First-principles data

Calculations on rhombohedral CoRh4Ge2 (R-3m, #166) with r2SCAN meta-GGA yield a bare plasma frequency ω_pl of 3.97 eV, an rms electron group velocity at E_F of 5.26 ×10⁵ m/s, an interconnect figure of merit ρλ of 17.4 ×10⁻¹⁶ Ω m², an ω_p,min of 2.29 eV, a maximum plasma frequency of 4.58 eV and a ρ_0λ along the best axis of 13.4 ×10⁻¹⁶ Ω m².